Calculated properties

[r2SCAN] PrMnCoGe2 (space group I-4m2): shear modulus = 70 GPa, Young's modulus = 168 GPa
[r2SCAN] C3A (space group I4/mmm): shear modulus = 79 GPa, Young's modulus = 202 GPa [observed: Ca3Al2O6 (Pa-3): Young's modulus 145 GPa]
[r2SCAN] Sc2SeS2 (space group Immm): shear modulus = 38 GPa, Young's modulus = 94 GPa
[r2SCAN] Mn2Fe3Ga3 (space group Pmmm): shear modulus = 58 GPa, Young's modulus = 148 GPa
[r2SCAN] La3Pd5Si (space group Imma): shear modulus = 26 GPa, Young's modulus = 71 GPa
[r2SCAN] Ir3Ga5 (space group P-4n2): shear modulus = 79 GPa, Young's modulus = 206 GPa
[r2SCAN] InAlO3 (space group P63/mmc): shear modulus = 99 GPa, Young's modulus = 256 GPa
[PBEsol] Ti3Zn2O (space group P4132): shear modulus = 98 GPa, Young's modulus = 244 GPa
[r2SCAN] Mn3FeAl4 (space group I4/mmm): shear modulus = 77 GPa, Young's modulus = 185 GPa
[r2SCAN+rVV10] Sb2OSe2 (space group C2/m): shear modulus = 20 GPa, Young's modulus = 49 GPa
[r2SCAN] scheelite-type potassium tetraoxoruthenate(VII): shear modulus = 12 GPa, Young's modulus = 31 GPa
[r2SCAN] MnP-type nickel monogermanide: shear modulus = 70 GPa, Young's modulus = 182 GPa
[r2SCAN+D4] GeAs4Te7 (space group P-3m1): shear modulus = 25 GPa, Young's modulus = 60 GPa
[r2SCAN] NbWB2 (space group Amm2): shear modulus = 208 GPa, Young's modulus = 511 GPa
[r2SCAN] Ca2ThHf6O16 (space group R-3): shear modulus = 85 GPa, Young's modulus = 219 GPa
[r2SCAN] K3AgF6 (space group P21/c): shear modulus = 13 GPa, Young's modulus = 34 GPa